At the DFT (r2SCAN) level, an O atom (bonded to 1 In, 1 Ga and 2 Zn; 2.73 Å from the defect) at an O vacancy holding two H (charge +2; as one H on metal and a hydroxyl; the missing O was bonded to 2 In, 1 Ga and 1 Zn; nearest metals Ga at 2.0 Å, In at 2.2 Å, Zn at 2.5 Å, In at 2.5 Å and Zn at 3.2 Å) in am-InGaZnO4 (remark: not checked against measurements; a learned potential made the glass; without the cell's charged background, about 0.2 eV higher per unit of positive charge; with the core hole its sign may differ) shows an initial-state O 1s core-level shift (CLS) from the mean O binding energy in the defect-free film of -0.21 eV and an initial-state O 1s core-level binding energy shift relative to the same atom in the defect-free structure of 0.19 eV.
According to DFT (r2SCAN), an O atom (bonded to 4 In; 3.12 Å from the defect) at interstitial H (charge +1; as a hydroxyl; nearest metals In at 2.6 Å, In at 2.6 Å, In at 2.6 Å, In at 3.1 Å and In at 3.5 Å) in am-In2O3 (remark: not checked against measurements; a learned potential made the glass; without the cell's charged background, about 0.2 eV higher per unit of positive charge; with the core hole its sign may differ) has an initial-state O 1s core-level shift (CLS) from the mean O binding energy in the defect-free film of 0.17 eV and an initial-state O 1s core-level binding energy shift relative to the same atom in the defect-free structure of -0.02 eV.
At the DFT (r2SCAN) level, an O atom (bonded to 2 In and 2 Zn; 3.41 Å from the defect) at an O vacancy holding one H (charge -1; as H on metal; the missing O was bonded to 1 In and 2 Ga; nearest metals Zn at 1.7 Å, In at 1.8 Å, In at 2.3 Å, In at 2.4 Å and Ga at 3.5 Å) in amorphous InGaZnO_x (In/Ga/Zn molar ratio 4/1/1) (remark: not checked against measurements; a learned potential made the glass; metals trap two of the electrons, and in HSE06 such forms are almost never as stable as charge +1; without the cell's charged background, about 0.2 eV higher per unit of positive charge; with the core hole its sign may differ) shows an initial-state O 1s core-level shift (CLS) from the mean O binding energy in the defect-free film of 0.47 eV and an initial-state O 1s core-level binding energy shift relative to the same atom in the defect-free structure of -0.05 eV.
At the DFT (r2SCAN) level, an O atom (bonded to 3 In; 2.86 Å from the defect) at an O vacancy holding one H (charge -1; as H on metal; the missing O was bonded to 4 In; nearest metals In at 2.2 Å, In at 2.4 Å, In at 2.5 Å, In at 2.6 Å and In at 2.6 Å) in amorphous InGaZnO_x (In/Ga/Zn molar ratio 10/1/1) (remark: not checked against measurements; a learned potential made the glass; it may ionize in a larger cell; metals trap two of the electrons, and in HSE06 such forms are almost never as stable as charge +1; without the cell's charged background, about 0.2 eV higher per unit of positive charge; with the core hole its sign may differ) shows an initial-state O 1s core-level shift (CLS) from the mean O binding energy in the defect-free film of -0.28 eV and an initial-state O 1s core-level binding energy shift relative to the same atom in the defect-free structure of -0.28 eV.
At the DFT (r2SCAN) level, an O atom (bonded to 4 Zn; 3.51 Å from the defect) at an O vacancy (charge 0; the missing O was bonded to 4 Zn; nearest metals Zn at 1.5 Å, Zn at 1.5 Å, Zn at 1.8 Å, Ga at 2.9 Å and Zn at 3.0 Å) in amorphous Ga-Zn oxide (Ga:Zn = 1:2) (remark: not checked against measurements; a learned potential made the glass; with the core hole its sign may differ) shows an initial-state O 1s core-level shift (CLS) from the mean O binding energy in the defect-free film of -0.62 eV and an initial-state O 1s core-level binding energy shift relative to the same atom in the defect-free structure of -0.14 eV.
According to DFT (r2SCAN), an O atom (bonded to 1 In and 3 Zn; 3.82 Å from the defect) at an O vacancy holding one H (charge +1; as H on metal; the missing O was bonded to 4 In; nearest metals In at 1.9 Å, In at 2.3 Å, In at 2.3 Å, In at 2.4 Å and In at 3.8 Å) in amorphous InGaZnO_x (In/Ga/Zn molar ratio 5/1/6) (remark: not checked against measurements; a learned potential made the glass; without the cell's charged background, about 0.2 eV higher per unit of positive charge; with the core hole its sign may differ) has an initial-state O 1s core-level shift (CLS) from the mean O binding energy in the defect-free film of 0.39 eV and an initial-state O 1s core-level binding energy shift relative to the same atom in the defect-free structure of 0.12 eV.
According to DFT (r2SCAN), an O atom (bonded to 2 In and 1 Ga; 2.37 Å from the defect) at interstitial H (charge -1; as a hydroxyl; nearest metals Zn at 2.5 Å, Ga at 2.5 Å, In at 2.7 Å, In at 2.8 Å and Ga at 3.0 Å) in amorphous InGaZnO_x (In/Ga/Zn molar ratio 3/2/1) (remark: not checked against measurements; a learned potential made the glass; metals trap two of the electrons, and in HSE06 such forms are almost never as stable as charge +1; without the cell's charged background, about 0.2 eV higher per unit of positive charge; with the core hole its sign may differ) has an initial-state O 1s core-level shift (CLS) from the mean O binding energy in the defect-free film of -0.39 eV and an initial-state O 1s core-level binding energy shift relative to the same atom in the defect-free structure of -0.10 eV.
At the DFT (r2SCAN) level, an O atom (bonded to 2 Ga and 1 Zn; 3.42 Å from the defect) at an O vacancy (charge 0; the missing O was bonded to 1 Ga and 3 Zn; nearest metals Zn at 1.5 Å, Zn at 1.6 Å, Zn at 1.9 Å, Ga at 2.6 Å and Zn at 3.1 Å) in amorphous InGaZnO_x (In/Ga/Zn molar ratio 1/3/6) (remark: not checked against measurements; a learned potential made the glass; includes a lasting rearrangement of the glass; with the core hole its sign may differ) shows an initial-state O 1s core-level shift (CLS) from the mean O binding energy in the defect-free film of 0.18 eV and an initial-state O 1s core-level binding energy shift relative to the same atom in the defect-free structure of 0.08 eV.